Computed values

GAM run on cubic cesium manganese bromide (Pm-3m) (remark: doubtful: it includes the strain energy of another functional's geometry) finished: ΔEf = -1.4 eV/atom
PBEsol run on trigonal Ru3Ti3C4 (P3m1) finished: ΔEf = 0.0 eV/atom
r²SCAN run on orthorhombic SnRhHf (Pnma) finished: ΔEf = -0.6 eV/atom
GAM run on tetragonal GaIn2Zr3 (P4/mmm) finished: ΔEf = -0.4 eV/atom